Relaxed structures from a DFT study of these cases:
- C on O's site with added H near the interface of amorphous Al2O3 on amorphous InGaZnO4
- C on O's site near the interface of amorphous Al2O3 on amorphous InGaZnO4

They can include metastable forms and reference structures, such as a clean host or a free molecule. Learned potentials proposed many of the starting structures, and made any amorphous part.

A periodic cell (Al52CGa20HIn20O157Zn20, charge +1), relaxed in HSE06:
271
Lattice="11 0 0 0 11 0 0 0 25.6374" pbc="T T T"
C 5.348 6.837 0.088
O 0.235 9.924 0.232
Ga 8.316 3.736 0.259
O 7.545 9.431 0.329
In 2.47 3.769 0.425
Zn 6.853 0.23 0.606
Zn 3.626 0.516 0.685
O 8.965 5.336 1.001
In 3.541 7.638 1.022
In 10.954 6.125 1.12
O 1.392 7.705 1.071
In 9.401 9.068 1.12
O 5.867 3.296 1.185
Ga 5.577 5.223 1.2
O 3.063 2.166 1.643
O 9.002 2.689 1.613
O 3.618 5.154 1.632
O 3.317 9.78 1.587
O 0.367 0.957 1.707
Zn 10.9 2.861 1.656
Zn 1.447 9.665 1.808
O 5.57 0.355 2.108
O 0.804 4.449 2.214
O 9.695 7.484 2.532
Ga 5.8 2.099 2.554
H 3.385 5.027 2.566
O 8.86 10.479 2.639
O 6.37 5.614 2.913
Zn 8.447 5.742 2.861
O 4.422 7.729 3.038
Ga 10.427 0.287 3.128
Ga 2.902 1.996 3.447
In 4.384 9.916 3.418
Zn 8.799 2.825 3.543
O 0.461 9.701 3.501
O 1.153 6.705 3.682
O 7.131 1.915 3.818
O 4.64 2.681 3.893
Ga 1.271 4.847 3.98
Ga 10.809 7.932 3.951
O 2.973 0.318 4.128
O 9.229 4.554 4.228
Zn 5.114 4.699 4.182
Zn 2.981 7.11 4.24
In 6.114 7.419 4.335
O 6.185 9.482 4.328
O 10.08 1.51 4.418
O 1.69 2.972 4.373
In 7.658 10.92 4.433
O 3.229 5.147 4.454
Zn 1.699 10.103 5.011
O 7.947 6.973 5.126
O 3.103 8.797 5.138
Ga 5.744 2.313 5.518
Zn 0.109 2.719 5.645
O 6.261 4.104 5.597
O 10.731 8.057 5.741
O 0.821 4.822 5.849
O 8.953 10.153 5.865
In 8.286 5.045 5.975
O 6.7 0.886 6.101
O 5.101 6.76 6.088
In 2.761 3.925 6.271
O 4.133 2.227 6.529
Zn 0.352 6.469 6.709
In 8.79 8.223 6.717
O 1.014 10.652 6.762
In 3.974 8.239 6.96
Zn 2.78 0.83 7.083
O 9.739 2.481 7.141
In 9.962 0.372 7.183
O 1.479 2.459 7.159
Zn 5.648 5.334 7.418
O 9.486 6.25 7.392
O 4.252 10.324 7.358
O 1.865 7.557 7.592
O 7.478 4.461 7.817
O 7.056 8.777 7.843
In 6.418 10.802 7.822
O 3.954 4.436 7.897
Ga 0.945 9.149 7.856
In 8.046 2.57 8.547
Ga 4.355 2.688 8.495
O 10.216 8.922 8.465
O 8.379 0.373 8.569
O 6.036 1.91 8.651
In 0.249 3.031 8.769
Zn 8.613 5.531 9.029
O 3.307 1.136 9.074
O 4.244 8.269 9.073
Ga 3.896 10.161 9.24
O 10.896 0.976 9.309
O 5.898 6.052 9.306
O 2 9.687 9.344
O 9.479 3.822 9.642
Zn 2.277 7.531 9.588
In 6.322 8.087 9.661
O 5.645 10.412 9.934
Zn 1.619 0.482 9.991
O 1.626 3.906 10.009
Ga 10.002 7.973 10.082
O 8.34 7.092 10.213
O 4.471 3.403 10.34
Ga 4.697 5.255 10.416
O 0.476 6.95 10.399
In 9.34 0.257 10.537
Zn 5.991 1.411 10.571
O 7.923 1.798 10.713
O 3.196 6.373 10.803
Ga 2.82 3.005 11.159
O 9.748 9.383 11.297
O 2.077 1.396 11.589
In 1.199 5.349 11.618
In 9.15 3.112 11.706
O 3.413 9.33 11.829
Zn 7.507 6.385 11.986
Ga 4.222 7.493 12.001
O 5.923 8.425 11.979
O 5.41 5.904 12.062
O 5.188 1.232 12.282
O 10.952 3.716 12.298
Zn 5.061 10.317 12.279
O 10.084 1.043 12.478
O 2.814 4.197 12.529
O 8.083 4.664 12.475
Ga 0.888 1.248 12.957
Ga 9.806 8.927 13.098
O 8.301 7.791 13.253
Ga 2.296 9.12 13.303
O 0.545 8.287 13.423
Zn 4.326 4.849 13.455
O 3.239 7.361 13.523
Ga 5.949 2.022 13.708
O 0.612 5.628 13.657
O 7.81 2.21 13.788
Ga 6.683 8.462 13.803
O 1.505 10.757 13.85
O 5.868 3.823 14.044
Al 0.054 4.02 14.095
Al 7.723 4.096 14.101
O 6.263 10.214 14.068
O 0.829 2.422 14.323
O 9.507 10.003 14.556
Al 0.647 7.003 14.657
In 9.293 1.105 14.79
O 9.414 3.86 14.858
O 7.436 5.603 15.078
O 3.077 9.249 15.099
O 5.718 7.625 15.236
O 4.106 5.705 15.343
Al 3.619 7.524 15.328
O 5.328 1.463 15.395
O 10.188 7.274 15.595
Al 1.902 10.459 15.596
Al 6.184 10.943 15.676
O 3.047 3.395 15.786
Al 5.799 5.721 15.847
O 1.96 6.787 15.769
O 0.664 4.261 16.015
Al 9.807 9.015 16.029
Al 1.369 2.516 16.056
Al 2.437 5.048 16.065
Al 8.633 6.519 16.053
O 7.827 0.329 16.225
O 2.208 1 16.29
O 8.168 8.28 16.336
Al 4.582 2.783 16.396
O 0.441 9.697 16.352
O 10.486 1.892 16.464
Al 9.789 3.593 16.671
O 5.716 4.131 16.795
O 5.519 9.77 16.797
Al 6.497 8.239 16.93
O 8.056 2.849 17.238
O 8.931 5.178 17.206
O 3.942 7.682 17.28
O 6.644 6.414 17.377
Al 7.264 4.367 17.619
O 2.709 10.186 17.705
Al 7.894 1.189 17.767
O 2.495 5.209 17.835
Al 4.165 9.329 17.828
O 4.258 1.955 17.908
O 1.514 2.59 18.04
Al 2.608 1.064 18.12
Al 0.963 9.601 18.058
Al 2.697 6.884 18.295
O 10.318 3.538 18.494
O 1.347 7.965 18.54
O 10.175 9.117 18.548
O 6.47 0.587 18.634
Al 10.879 1.812 18.657
Al 1.163 4.309 18.664
O 6.726 8.523 18.705
O 0.851 0.212 18.835
O 9.313 0.853 18.756
O 0.132 5.754 18.947
Al 7.204 6.816 19.14
Al 9.453 5.069 19.21
O 7.455 4.773 19.332
O 8.941 6.854 19.314
Al 10.686 7.461 19.271
Al 5.09 1.561 19.441
O 4.535 9.384 19.616
Al 9.485 10.334 19.636
Al 6.373 10.006 19.762
O 3.299 0.926 19.874
O 3.442 6.76 19.9
O 1.945 4.237 20.342
O 5.936 6.427 20.334
O 0.47 1.932 20.447
O 5.917 2.873 20.438
O 7.988 10.204 20.471
Al 0.992 0.202 20.713
Al 4.831 7.801 20.682
Al 6.15 4.679 20.776
O 5.547 0.407 20.85
O 9.74 4.721 20.944
O 2.102 9.739 20.888
Al 3.759 10.533 20.906
O 0.07 7.502 21.001
Al 2.945 5.533 21.06
O 10.445 10.399 21.067
O 6.181 8.831 21.416
Al 1.333 3.008 21.473
Al 6.574 1.718 21.772
O 4.382 4.716 21.764
Al 0.029 5.789 21.787
Al 1.626 8.165 21.786
O 3.675 8.064 22.044
O 1.78 6.297 22.133
Al 7.581 9.649 22.093
O 8.222 2.395 22.22
O 7.164 4.939 22.279
Al 8.838 4.212 22.384
O 1.015 0.468 22.524
O 2.706 2.462 22.526
O 0.464 3.997 22.609
O 3.859 10.91 22.72
Al 10.585 10.269 22.848
O 7.016 0.162 22.945
Al 4.13 3.406 22.937
O 9.027 9.111 22.968
O 5.575 2.407 23.087
O 9.795 5.939 23.099
O 0.675 8.852 23.248
Al 2.478 0.839 23.309
Al 9.307 7.495 23.722
Al 4.136 8.042 23.702
Al 5.37 10.911 23.655
Al 8.671 1.701 23.821
Al 6.648 5.716 23.791
O 9.999 0.548 24.143
O 7.597 7.181 24.114
O 9.333 3.506 24.16
O 5.057 6.518 24.209
O 5.439 9.197 24.171
Al 0.089 3.941 24.29
O 4.085 3.574 24.704
O 2.749 8.243 24.681
O 6.797 4.365 24.892
O 2.155 0.557 24.975
Al 5.779 2.702 24.97
Al 0.986 8.44 24.988
O 5.169 0.874 25.125
O 7.511 1.87 25.165
O 1.014 5.113 25.208
O 10.235 7.686 25.23
Al 6.587 8.234 25.156
O 0.586 2.59 25.337
Al 0.437 0.745 25.485

A periodic cell (Al52CGa20HIn20O157Zn20, charge +1), relaxed in HSE06:
271
Lattice="11 0 0 0 11 0 0 0 25.6374" pbc="T T T"
O 7.628 9.593 0.144
O 0.203 9.928 0.218
Ga 8.27 3.751 0.29
Zn 6.873 0.311 0.515
In 2.564 3.966 0.514
Zn 3.59 0.559 0.653
In 3.36 7.503 1.017
O 8.925 5.318 1.094
In 10.885 6.115 1.112
O 1.278 7.731 1.107
In 9.365 9.074 1.104
O 5.87 3.327 1.236
Ga 5.681 5.311 1.25
C 6.039 7.306 1.234
O 3.775 5.477 1.326
O 3.323 9.716 1.545
O 3.079 2.229 1.624
O 9.034 2.671 1.608
Zn 10.944 2.841 1.623
O 0.411 0.919 1.735
H 7.061 7.348 1.651
Zn 1.445 9.746 1.779
O 5.64 0.377 2.066
O 0.862 4.443 2.182
O 5.111 7.776 2.312
Ga 5.853 2.112 2.577
O 9.706 7.478 2.554
O 8.91 10.433 2.683
Zn 8.488 5.677 2.977
Ga 10.476 0.251 3.167
O 6.429 5.471 3.165
In 4.551 9.925 3.233
Ga 2.935 1.972 3.419
Zn 8.838 2.764 3.534
O 0.538 9.681 3.525
O 1.208 6.668 3.714
O 7.168 1.875 3.842
O 4.667 2.624 3.924
Ga 1.349 4.781 3.943
Ga 10.862 7.922 3.936
O 3.093 0.269 4.022
Zn 5.087 4.61 4.245
O 9.296 4.456 4.3
In 6.225 7.337 4.315
O 6.234 9.393 4.298
O 1.71 2.913 4.36
In 7.696 10.871 4.437
O 10.096 1.453 4.465
Zn 2.93 6.954 4.524
O 3.238 5.09 4.564
O 3.373 8.709 4.863
Zn 1.898 10.049 4.932
O 8.035 6.904 5.167
Ga 5.732 2.24 5.556
Zn 0.086 2.752 5.631
O 6.246 4.02 5.707
O 10.79 8.021 5.738
O 0.837 4.767 5.825
O 8.983 10.108 5.881
In 8.316 4.965 6.021
O 5.127 6.706 6.02
O 6.669 0.783 6.076
In 2.751 3.859 6.318
O 4.116 2.166 6.558
Zn 0.37 6.409 6.678
In 8.846 8.176 6.732
O 1.107 10.585 6.664
In 4.114 8.239 6.91
In 10.02 0.362 7.14
Zn 2.756 0.793 7.101
O 9.737 2.466 7.146
O 1.456 2.409 7.166
O 4.255 10.281 7.313
Zn 5.668 5.249 7.418
O 9.546 6.2 7.42
O 1.976 7.539 7.467
O 7.062 8.712 7.814
Ga 0.991 9.094 7.773
In 6.471 10.752 7.826
O 3.962 4.389 7.921
O 7.519 4.44 7.87
O 10.272 8.878 8.428
O 8.424 0.336 8.541
Ga 4.373 2.639 8.515
O 6.059 1.869 8.64
In 8.068 2.537 8.567
In 0.262 2.987 8.792
O 4.281 8.235 9.039
O 3.331 1.073 9.077
Zn 8.677 5.494 9.063
Ga 3.918 10.118 9.209
O 10.944 0.911 9.261
O 5.899 6.021 9.289
O 2.02 9.631 9.292
Zn 2.323 7.485 9.515
O 9.508 3.772 9.674
In 6.349 8.047 9.66
O 5.681 10.368 9.882
Zn 1.648 0.408 10.008
O 1.645 3.881 10.008
Ga 10.044 7.948 10.059
O 8.37 7.075 10.209
O 0.512 6.908 10.336
O 4.484 3.372 10.35
Ga 4.708 5.23 10.413
In 9.377 0.227 10.502
Zn 6.017 1.338 10.563
O 7.937 1.753 10.697
O 3.211 6.359 10.786
Ga 2.832 2.987 11.17
O 9.78 9.355 11.272
O 2.076 1.379 11.584
In 1.199 5.329 11.608
In 9.147 3.059 11.74
O 3.404 9.336 11.816
Zn 7.524 6.378 11.996
Ga 4.22 7.487 11.989
O 5.913 8.427 11.983
O 5.418 5.899 12.055
O 5.201 1.212 12.273
O 10.957 3.693 12.304
Zn 5.033 10.306 12.334
O 10.096 1.021 12.42
O 2.817 4.189 12.532
O 8.097 4.652 12.467
Ga 0.88 1.245 12.951
Ga 9.803 8.94 13.086
O 8.295 7.808 13.241
Ga 2.288 9.122 13.299
O 0.536 8.292 13.412
Zn 4.33 4.85 13.459
O 3.238 7.37 13.511
O 0.578 5.634 13.632
Ga 5.96 2.013 13.697
O 7.829 2.204 13.77
Ga 6.675 8.464 13.809
O 1.503 10.761 13.85
O 5.875 3.812 14.023
Al 0.039 4.023 14.1
Al 7.716 4.108 14.098
O 6.25 10.217 14.078
O 0.768 2.396 14.338
O 9.501 10.02 14.545
Al 0.626 7.003 14.643
In 9.291 1.116 14.827
O 9.395 3.868 14.868
O 7.419 5.627 15.061
O 3.07 9.257 15.092
O 5.705 7.642 15.241
O 4.101 5.716 15.337
Al 3.608 7.534 15.325
O 5.323 1.476 15.386
O 10.169 7.285 15.584
Al 1.899 10.468 15.606
O 1.946 6.793 15.744
Al 6.169 10.953 15.686
O 3.035 3.409 15.775
Al 5.79 5.75 15.855
O 0.656 4.276 15.992
Al 9.797 9.027 16.021
Al 1.354 2.531 16.063
Al 2.427 5.062 16.065
Al 8.612 6.536 16.054
O 7.812 0.343 16.234
O 2.194 1.018 16.288
O 8.155 8.301 16.333
Al 4.571 2.798 16.39
O 0.425 9.714 16.353
O 10.464 1.911 16.496
Al 9.756 3.61 16.683
O 5.705 4.151 16.784
O 5.498 9.782 16.801
Al 6.488 8.262 16.944
O 8.899 5.194 17.203
O 8.03 2.863 17.25
O 3.918 7.694 17.282
O 6.628 6.439 17.379
Al 7.239 4.382 17.637
O 2.69 10.203 17.695
Al 7.867 1.203 17.782
O 2.472 5.232 17.834
Al 4.144 9.342 17.836
O 4.246 1.978 17.903
O 1.495 2.62 18.033
Al 2.592 1.089 18.124
Al 0.943 9.63 18.067
Al 2.677 6.904 18.308
O 10.294 3.566 18.495
O 1.329 7.989 18.535
O 6.442 0.597 18.634
Al 10.851 1.834 18.646
O 10.157 9.145 18.557
Al 1.13 4.336 18.662
O 6.707 8.546 18.718
O 0.832 0.249 18.826
O 9.285 0.869 18.767
O 0.1 5.786 18.917
Al 9.429 5.101 19.22
Al 7.176 6.835 19.159
O 7.429 4.808 19.343
O 8.916 6.883 19.318
Al 10.665 7.488 19.27
Al 5.07 1.582 19.448
O 4.51 9.402 19.622
Al 9.447 10.348 19.648
Al 6.338 10.031 19.777
O 3.291 0.952 19.865
O 3.409 6.787 19.921
O 1.881 4.272 20.344
O 5.904 6.457 20.349
O 0.432 1.965 20.441
O 5.915 2.889 20.436
O 7.952 10.216 20.488
Al 0.943 0.242 20.716
Al 4.793 7.828 20.715
Al 6.107 4.701 20.804
O 5.526 0.43 20.857
O 9.725 4.758 20.949
O 2.046 9.798 20.857
Al 3.72 10.552 20.913
O 0.061 7.535 20.996
Al 2.903 5.544 21.06
O 10.406 10.426 21.078
Al 1.278 3.044 21.48
O 6.136 8.854 21.461
O 4.337 4.695 21.704
Al 6.549 1.749 21.792
Al 10.998 5.839 21.809
Al 1.617 8.211 21.769
O 3.583 8.208 22.022
O 1.76 6.327 22.146
Al 7.546 9.678 22.116
O 8.207 2.429 22.232
O 7.129 4.962 22.311
Al 8.813 4.283 22.402
O 0.969 0.51 22.529
O 2.659 2.499 22.523
O 0.418 4.03 22.63
O 3.823 10.966 22.719
Al 4.094 3.437 22.93
Al 10.557 10.284 22.857
O 6.956 0.177 22.97
O 8.999 9.111 22.968
O 5.568 2.485 23.093
O 9.716 5.995 23.078
Al 2.437 0.882 23.309
O 0.702 8.897 23.261
Al 4.109 7.999 23.661
Al 5.313 10.917 23.679
Al 8.671 1.77 23.829
Al 6.535 5.795 23.781
Al 9.205 7.512 23.764
O 5.018 6.57 23.928
O 9.958 0.57 24.147
O 9.302 3.57 24.19
Al 0.088 3.917 24.318
O 7.532 7.205 24.268
O 5.309 9.229 24.277
O 4.038 3.563 24.695
O 2.743 8.101 24.746
O 2.128 0.527 24.969
Al 5.719 2.776 24.984
O 6.689 4.526 25.023
Al 0.942 8.433 24.99
O 5.146 0.93 25.124
O 7.48 1.989 25.151
O 0.977 5.123 25.225
O 10.201 7.682 25.226
Al 6.513 8.324 25.23
O 0.545 2.561 25.338
Al 0.41 0.743 25.474

A periodic cell (Al52CGa20HIn20O157Zn20, net moment 1 μB), relaxed in HSE06:
271
Lattice="11 0 0 0 11 0 0 0 25.6374" pbc="T T T"
O 7.654 9.574 0.082
O 0.27 9.924 0.223
Ga 8.312 3.77 0.282
In 2.573 3.945 0.475
Zn 6.926 0.277 0.625
Zn 3.571 0.564 0.655
C 6.015 7.198 0.89
In 3.545 7.508 1.047
In 9.4 9.084 1.029
O 8.958 5.34 1.096
O 1.383 7.72 1.103
O 5.866 3.293 1.209
Ga 5.661 5.27 1.231
In 10.939 6.142 1.15
O 3.783 5.405 1.302
O 3.079 2.223 1.639
O 9.073 2.7 1.611
Zn 10.98 2.89 1.616
O 3.346 9.818 1.562
O 0.389 0.964 1.72
H 6.517 7.588 1.781
Zn 1.469 9.665 1.814
O 0.892 4.478 2.194
O 5.82 0.315 2.292
O 9.653 7.539 2.516
O 8.819 10.547 2.492
Ga 5.829 2.129 2.586
Zn 8.437 5.767 2.965
O 4.3 7.687 3.045
Ga 10.383 0.284 3.086
O 6.37 5.475 3.074
Ga 2.853 2.013 3.434
In 4.294 9.871 3.431
Zn 8.853 2.849 3.523
O 0.426 9.72 3.488
O 1.067 6.712 3.703
O 7.178 2.03 3.837
O 4.609 2.639 3.91
Ga 10.749 7.975 3.946
Ga 1.345 4.864 3.971
O 2.915 0.327 4.098
Zn 4.985 4.635 4.149
In 7.399 10.889 4.131
Zn 2.887 7.109 4.246
O 9.302 4.53 4.296
In 6.017 7.295 4.345
O 6.056 9.351 4.338
O 1.651 2.996 4.371
O 10.123 1.444 4.488
O 3.193 5.18 4.605
Zn 1.638 10.161 5.028
O 7.905 6.894 5.073
O 3.005 8.813 5.119
O 8.753 10.068 5.527
Ga 5.67 2.341 5.551
Zn 0.105 2.959 5.667
O 6.165 4.127 5.656
O 10.64 8.113 5.743
O 6.518 0.796 5.926
O 0.836 4.899 5.884
In 8.252 4.992 5.997
O 5.049 6.812 6.157
In 2.756 4.018 6.396
In 9.777 0.538 6.502
O 4.092 2.289 6.605
In 8.677 8.227 6.605
Zn 0.287 6.539 6.718
O 0.841 10.73 6.723
O 9.704 2.598 7.034
In 3.857 8.279 6.95
Zn 2.704 0.916 7.14
O 1.457 2.526 7.198
O 4.138 10.371 7.317
Zn 5.632 5.363 7.426
O 9.424 6.305 7.399
O 1.738 7.691 7.615
In 6.367 10.801 7.692
O 7.457 4.455 7.844
O 7.062 8.804 7.828
Ga 0.82 9.302 7.92
O 3.966 4.476 8.015
O 8.431 0.422 8.162
In 8.085 2.562 8.526
O 6.074 1.89 8.642
Ga 4.395 2.705 8.567
O 10.129 9.054 8.641
In 0.244 3.016 8.832
Zn 8.603 5.514 9.046
O 3.324 1.156 9.13
O 4.195 8.319 9.05
Ga 3.88 10.21 9.208
O 5.894 6.105 9.3
O 1.965 9.758 9.361
O 10.966 1.082 9.546
Zn 2.247 7.594 9.592
O 9.455 3.783 9.657
In 6.292 8.126 9.654
O 5.696 10.385 9.799
O 1.667 3.898 10.029
In 9.356 10.937 10
Zn 1.661 0.499 10.158
O 8.326 7.064 10.238
Ga 9.984 7.915 10.151
O 4.514 3.428 10.383
Ga 4.687 5.288 10.396
O 0.478 6.927 10.4
Zn 6.128 1.25 10.552
O 8.081 1.516 10.597
O 3.205 6.426 10.786
Ga 2.865 3.022 11.201
O 9.745 9.383 11.312
In 1.194 5.331 11.613
O 2.174 1.419 11.723
In 9.19 2.854 11.753
O 3.387 9.374 11.855
O 5.434 5.94 12.047
Zn 7.538 6.284 11.983
Ga 4.221 7.525 11.992
O 5.894 8.488 11.963
O 5.256 1.224 12.242
O 10.939 3.71 12.274
O 8.109 4.53 12.403
Zn 5.001 10.338 12.413
O 2.845 4.263 12.525
O 10.131 1.096 12.793
Ga 0.95 1.282 13.074
Ga 9.796 8.951 13.115
O 8.302 7.769 13.221
Ga 2.293 9.131 13.344
O 0.548 8.297 13.429
Zn 4.352 4.902 13.455
O 3.265 7.377 13.527
Ga 5.945 2.046 13.694
O 0.608 5.631 13.653
O 7.796 2.197 13.78
Ga 6.691 8.45 13.77
O 1.543 10.766 13.93
O 5.878 3.846 14.034
Al 0.066 4.018 14.059
Al 7.757 4.072 14.068
O 6.255 10.2 14.077
O 1.016 2.555 14.343
O 9.494 9.952 14.604
Al 0.661 7.001 14.657
In 9.315 1.082 14.794
O 9.448 3.838 14.848
O 7.476 5.595 15.044
O 3.126 9.253 15.118
O 5.753 7.624 15.228
Al 3.654 7.528 15.336
O 5.327 1.466 15.378
O 4.138 5.72 15.356
O 10.213 7.255 15.61
Al 1.963 10.458 15.669
Al 6.195 10.949 15.675
O 3.087 3.429 15.842
Al 5.84 5.709 15.832
O 1.985 6.797 15.757
Al 1.418 2.551 16.089
O 0.68 4.292 16.108
Al 2.462 5.073 16.096
Al 8.65 6.51 16.054
Al 9.844 8.989 16.063
O 7.833 0.339 16.221
O 2.252 1.026 16.315
Al 4.612 2.785 16.411
O 8.201 8.263 16.368
O 0.478 9.683 16.377
O 10.539 1.899 16.459
Al 9.837 3.601 16.665
O 5.761 4.123 16.782
O 5.545 9.77 16.797
Al 6.523 8.236 16.931
O 8.09 2.836 17.242
O 8.943 5.169 17.2
O 3.971 7.687 17.295
O 6.667 6.409 17.365
Al 7.298 4.35 17.622
O 2.736 10.187 17.691
Al 7.912 1.181 17.771
Al 4.198 9.335 17.84
O 4.304 1.958 17.924
O 2.533 5.237 17.864
Al 2.643 1.082 18.142
O 1.548 2.605 18.064
Al 0.993 9.605 18.086
Al 2.74 6.902 18.332
O 10.332 3.539 18.498
O 6.496 0.569 18.639
Al 10.9 1.818 18.641
Al 1.16 4.333 18.633
O 1.383 7.973 18.57
O 10.2 9.116 18.558
O 9.339 0.842 18.745
O 6.741 8.517 18.71
O 0.879 0.229 18.829
O 0.128 5.774 18.898
Al 7.216 6.809 19.144
Al 9.469 5.074 19.212
O 7.476 4.773 19.331
O 8.953 6.859 19.33
Al 10.703 7.463 19.279
Al 5.126 1.543 19.461
O 4.557 9.382 19.623
Al 9.498 10.332 19.643
Al 6.391 9.997 19.779
O 3.345 0.919 19.878
O 3.473 6.768 19.939
O 1.899 4.273 20.338
O 5.957 6.422 20.344
O 0.466 1.943 20.442
O 5.983 2.845 20.442
O 8.006 10.206 20.483
Al 0.988 0.226 20.713
Al 4.857 7.803 20.718
Al 6.167 4.664 20.785
O 5.58 0.39 20.866
O 9.782 4.727 20.94
O 2.082 9.782 20.85
Al 3.765 10.51 20.933
O 0.114 7.5 21.004
Al 2.964 5.509 21.056
O 10.456 10.401 21.073
O 6.214 8.823 21.432
Al 1.316 3.03 21.465
O 4.392 4.63 21.672
Al 6.615 1.705 21.788
Al 0.074 5.796 21.8
Al 1.672 8.193 21.765
O 3.633 8.247 22
O 1.835 6.311 22.146
Al 7.607 9.658 22.11
O 8.266 2.392 22.236
O 7.191 4.905 22.287
Al 8.872 4.237 22.389
O 1.009 0.492 22.523
O 2.699 2.482 22.495
O 0.47 4.009 22.628
O 3.869 10.975 22.732
Al 4.151 3.385 22.912
Al 10.618 10.268 22.858
O 7.028 0.16 22.972
O 9.074 9.105 22.957
O 5.6 2.385 23.103
O 9.806 5.954 23.078
Al 2.471 0.879 23.298
O 0.771 8.877 23.266
Al 4.166 7.991 23.633
Al 6.595 5.766 23.738
Al 9.31 7.49 23.723
Al 5.369 10.954 23.691
Al 8.701 1.736 23.845
O 5.08 6.549 23.765
O 7.612 7.193 24.127
O 10.009 0.557 24.159
O 9.337 3.552 24.186
O 5.377 9.233 24.182
Al 0.112 3.941 24.314
O 4.077 3.514 24.673
O 2.842 8.101 24.762
O 2.15 0.549 24.955
Al 5.764 2.736 25
O 6.73 4.496 24.992
Al 1.039 8.418 25.003
Al 6.6 8.324 25.068
O 5.203 0.884 25.206
O 7.523 1.96 25.172
O 0.993 5.142 25.224
O 10.272 7.677 25.208
O 0.596 2.585 25.331
Al 0.442 0.754 25.483
